Computed values

| Formula | Method | PH3 binding energy [kJ/mol] | Density (calc.) [g cm⁻³] | Di [angstrom] | Maximum diameter of a sphere that can diffuse through [angstrom] |
|---|---|---|---|---|---|
| MOF-74(Mg) with 1 out of 6 Mg atoms replaced by Zn and Cl on the aromatic rings | PBE-D4 | 78.2 | 1.21 | 9.63 | 8.3 |